TlLiNaPO4 (I-4) | RPA@r²SCAN | energy of formation -2.17 eV/atom
SnHg3Se2Te2 (P4/mmm) | GGA-PBEsol | energy of formation -0.13 eV/atom
Sn4GeSe5 (I4) | r2SCAN meta-GGA | energy of formation -0.35 eV/atom
Au5Ta (P4/mmm) | GGA-PBEsol | energy of formation -0.06 eV/atom
Cd4Zn2Se3Te3 (Cm) | HSE06 hybrid DFT | energy of formation -0.68 eV/atom
Sn3SSeTe (C2), C2-ordered, unlike-pair fraction 71% | PET-OMAD-S (machine-learned potential) (remark: doubtful) | energy of formation -0.38 eV/atom
Zn3SrBa3F14 (P31m) | SevenNet-l3i5 (machine-learned potential) | energy of formation -3.27 eV/atom
Bi3S4 (R-3m) | optB88-vdW | energy of formation -0.43 eV/atom
D0a Cu3Ti | RPA@r²SCAN (remark: doubtful: it includes the strain energy of another functional's geometry) | energy of formation -0.07 eV/atom
AlSe (Fm-3m) | RPA@r²SCAN | energy of formation -0.54 eV/atom
RhSr2PbO5 (Immm) | GGA-PBEsol | energy of formation -1.81 eV/atom
GaCuOTe (P4/nmm) | SevenNet-l3i5 (machine-learned potential) | energy of formation -0.62 eV/atom
MoWFe2S8 (Imm2) | DFT-LDA | energy of formation -0.94 eV/atom
Ba2SeH2 (I4/mmm) | GGA-PBEsol | energy of formation -1.13 eV/atom
Zr3TiSSe7 (P3m1) | rVV10 | energy of formation -1.29 eV/atom
CdInSb (R3m) | HSE06 hybrid DFT (remark: doubtful: it includes the strain energy of another functional's geometry) | energy of formation 0.04 eV/atom